Simulation summary

B on Si's site near the interface of SiO2 on Si(001) (model 2), within non-crystalline SiO$_{2}$, 0.6 Å from interface no. 1 by hybrid DFT (HSE06) (remark: one site in one model; this method missed its lab check) => transition level above valence band of Si (+1/0) 0.27 eV, transition level above valence band of Si (0/-1) 0.94 eV